Computed values

According to r²SCAN, a neutral Sn monovacancy (V$_{Sn}$) (next to 4 S and 2 Te) in monoclinic Pb$_{3}$Sn$_{2}$S$_{3}$Te$_{2}$ (#8) (supercell of 30 atoms) has a mean radial shift ⟨Δr⟩ of the defect's first neighbours (negative if inward) of 0.195 Å and a largest displacement of a host atom of 0.757 Å.
According to r²SCAN, a neutral Rh vacancy (14-fold site) in MgMn2Rh3 (P4/mmm) (24-atom cell) has a mean radial shift ⟨Δr⟩ of the defect's first neighbours (negative if inward) of -0.005 Å and a largest displacement of a host atom of 0.013 Å.